Cs2I5MoO (I4mm) was studied in SCAN0 (remark: not the ground state), where its computed band gap Eg equals 2.70 eV. Within GGA-PBEsol, WFeCoSi (F-43m) is found to have a ΔHf of -0.17 eV per atom.